With PBE+D4, we obtain for NaCl-type lutetium monoselenide (110) (8.0 Å thick film) a density of states N(E) averaged over approximately EF ± 0.2 eV of 0.568 states/eV per atom.

Calculations on GeSb2Se2Te2 (R-3m) with DFT (PBE) (remark: doubtful) yield a density of states N(E) averaged over approximately EF ± 0.2 eV of 0.108 states/eV per atom.

Calculations on Cs (Fm-3m) with DFT (PBEsol) yield a density of states N(E) averaged over approximately EF ± 0.2 eV of 1.227 states/eV per atom and a mean Fermi speed of 5.501 10⁵ m/s.

Calculations on orthorhombic MnLaSi2 (001) (Cmcm) (6.0 Å thick film) with DFT (PBE) yield a density of states N(E) averaged over approximately EF ± 0.2 eV of 0.517 states/eV per atom, a degree of spin polarisation around EF of -31.92 % and a maximum atom-resolved spin moment of 2.987 μB.

With DFT (PBE), we obtain for orthorhombic SnMnCu2 (100) (Ama2) (4.3 Å thick film) (remark: not the ground state) a density of states N(E) averaged over approximately EF ± 0.2 eV of 0.549 states/eV per atom, a degree of spin polarisation around EF of -13.81 % and a maximum atom-resolved spin moment of 3.832 μB.

With DFT (PBE), we obtain for orthorhombic platinum silicide (001) (Pnma) (9.0 Å thick film) a density of states N(E) averaged over approximately EF ± 0.2 eV of 0.396 states/eV per atom.

With DFT (r2SCAN), we obtain for trigonal CrMo2WN4 (11-20) (P-3m1) (5.6 Å thick film) (remark: doubtful) a density of states N(E) averaged over approximately EF ± 0.2 eV of 0.554 states/eV per atom.

With DFT (PBE), we obtain for a (111) film of Mo (about 10 Å thick, with Nb for the outermost Mo) a density of states N(E) averaged over approximately EF ± 0.2 eV of 1.010 states/eV per atom.

With revPBE, we obtain for trigonal BaCd2SbBi (P3m1) (remark: doubtful) a density of states N(E) averaged over approximately EF ± 0.2 eV of 0.055 states/eV per atom.

Calculations on hexagonal CoRh (10-10) (P63/mmc) (6.9 Å thick film) with DFT (PBE) yield a density of states N(E) averaged over approximately EF ± 0.2 eV of 1.405 states/eV per atom, a degree of spin polarisation around EF of -23.40 % and a maximum atom-resolved spin moment of 1.921 μB.

Calculations on a (100) slab of tetragonal lithium iron arsenide (LiFeAs) (P4/nmm) (7.6 Å thick film) with revPBE yield a density of states N(E) averaged over approximately EF ± 0.2 eV of 0.628 states/eV per atom, a degree of spin polarisation around EF of -27.71 % and a maximum atom-resolved spin moment of 2.319 μB.

With RPBE, we obtain for the (001) surface of FeB-type TiSi (Pnma) (7.4 Å film) a density of states N(E) averaged over approximately EF ± 0.2 eV of 1.028 states/eV per atom.

Calculations on the (10-10) surface of NiPd (P-3m1) (4.7 Å film) with DFT (PBE) yield a density of states N(E) averaged over approximately EF ± 0.2 eV of 1.868 states/eV per atom, a degree of spin polarisation around EF of -72.03 % and a maximum atom-resolved spin moment of 0.845 μB.

Calculations on the (0001) surface of C40 VSi2 (P6222) (10.5 Å film) with DFT (LDA) yield a density of states N(E) averaged over approximately EF ± 0.2 eV of 0.851 states/eV per atom, a degree of spin polarisation around EF of -1.84 % and a maximum atom-resolved spin moment of 0.408 μB.

With optB86b-vdW, we obtain for orthorhombic PtCoGeSi (100) (Pmn21) (3.5 Å thick film) a density of states N(E) averaged over approximately EF ± 0.2 eV of 0.633 states/eV per atom.

Calculations on L10 CuAu (110) (10.0 Å thick film) with WC (remark: doubtful) yield a density of states N(E) averaged over approximately EF ± 0.2 eV of 0.369 states/eV per atom.